Calculated properties

According to PBEsol on HSE06 geometries, the Cd_Ga defect in wurtzite GaN (P63mc) (charge 0, spin 1/2, about Cs symmetry, nucleus: Ga with 4 N at 1.94 to 1.95 Å, 3.52 Å from the atom with the most spin) has a ⁶⁹Ga quadrupole coupling constant of -0.60 MHz and a Voronoi spin population of the atom of -0.001 electrons. According to PBEsol on HSE06 geometries, the (Be_Ga + Ge_Ga) complex in β-Ga2O3 (charge +1, spin 1/2, on the Ga site with 4 O at a mean 1.84 Å and the Ga site with 4 O at a mean 1.84 Å, about C1 symmetry, nucleus: Ga with 6 O at 1.91 to 2.09 Å, 2.09 Å from the atom with the most spin) has a ⁶⁹Ga quadrupole coupling constant of -16.4 MHz and a Voronoi spin population of the atom of -0.006 electrons.